| Formula | Space group | System | lab value | Method | Remark | Result |
|---|---|---|---|---|---|---|
| NbTi₃Si₂Ge₂ | Pmmm | - | - | r2SCAN | - | formation enthalpy -0.45 eV per atom |
| NaCl-type MgTe(001) slab | - | 17.9 Å film | - | TPSS | - | E_vac − E_VBM 4.96 eV |
| Cd₂PCl | P3m1 | 2D form, 3 layers | - | PBE+D3(BJ) | - | mean nearest-neighbour distance 2.547 Å; vertical height h between the lowest and highest atoms 17.56 Å; average interlayer spacing 6.879 Å |
| β-PbO | - | gallium on the lead site, 1 in 16 | - | LDA | doubtful: it includes the strain energy of another functional's geometry | substitution energy E_sub 0.27 eV |
| Ni₃In₂Sb₂(001) slab | C2/m | 14.9 Å film | - | r2SCAN | - | workfunction 3.90 eV |
| Si2GeO6 | C2 | neutral O interstitial, 36-atom cell, from the pure elements | - | MACE-MPA-0 (machine-learned potential) | - | ΔEf 1.91 eV |
| Hf3AlN | Cmcm | O substituting for N, 1 in 6 | - | PBE | - | DOS within ~0.4 eV of EF 0.475 states/eV per atom |
| BSbO₄(100) slab | I-4 | 9.6 Å film | - | PBEsol | - | theoretical minimum vertical band gap 2.459 eV |
| tetragonal HfO₂(100) slab | - | 9.0 Å film | bulk HfO2 (phase not stated): band gap = 5.68 eV | HSE06@PBE | - | theoretical Eg 4.76 eV |
| CdHg₂ZnS₄(010) slab | Cm | 8.2 Å film | - | PBE | - | specific surface energy 0.22 J/m2 |
| In₂Ga₃P₅(11-20) slab | R3m | 4.0 Å film | Ga0.6In0.4P (alloy, F-43m): optical gap = 1.85 eV (continuous film 3-3.5 nm thick on GaP(111), made by In ion implantation and annealing, optical absorption edge extrapolation) | LDA | - | theoretical minimum vertical band gap 1.958 eV |
| CoCuGe₂(100) slab | Pmn2₁ | 7.0 Å film | - | PBEsol | - | workfunction 4.63 eV |
| Hf2CoNi3Si4 | Cm | - | - | PBEsol | - | average nearest-neighbor distance around Ni (CN = 4) 2.238 Å |
| GeBiSbTe₄ | R3m | neutral vacancy on the tellurium sublattice (next to 3 Ge and 3 Sb), 28-atom cell, from the pure elements | - | LDA | doubtful: it includes the strain energy of another functional's geometry | ΔEf 2.26 eV |
| Ti₂VMoN₂(100) slab | Imm2 | 6.0 Å film | - | r2SCAN | - | mean nearest-neighbour distance 1.974 Å; film thickness measured between the outermost atomic centers 4.425 Å; shortest interatomic distance 1.846 Å |
| hcp Cu(0001) slab | - | 10.3 Å film | Cu (Fm-3m): work function = 4.8 eV (surface before alkali metal deposition) | r2SCAN | - | workfunction 4.86 eV |